DFT results

compound; system; method; remark; mean formation energy per adsorbate (11.0 per nm², against Al(s), CH4(g) and H2(g)) [eV]
adsorbed layer of Al(CH3) on Al-terminated NiAl(100); A = 1.0 nm²; r²SCAN+rVV10//rev-vdW-DF2; "not checked against measurements; at best metastable in rev-vdW-DF2; a forced packing, past saturation"; 0.43